Simulation summary

crystal	space group	case	lab value	method	remark	calculated energy gap [eV]
Co3MoN4	Pmn21	-	-	HISS	doubtful: it relaxed to a cell whose proportions differ from the given one's by over 8%	0.0
monoclinic AlBiSe3	C2/m, monoclinic	-	-	rVV10	-	0.9
rhombohedral Ag3PO4	R3c, rhombohedral	-	-	DFT-HSE06	-	2.0
Mg2SnGeO6	R3	-	-	B1WC	-	4.8
rhombohedral Mg7S5SeTe	R3m, rhombohedral	-	-	DFT-HSE06	-	0.8
monoclinic Ta10NiPt	C2/m, monoclinic	-	-	DFT-HSE06	-	0.0
H	I4/mmm	at 1 GPa	H2 (solid, P63/mmc) at ambient pressure: band gap = 15.0 eV (solid molecular hydrogen)	DFT-r2SCAN	-	9.0
Y3Rh2Ag	P4/mmm	-0.75% biaxial strain in the (001) plane	-	DFT-HSE06	-	0.0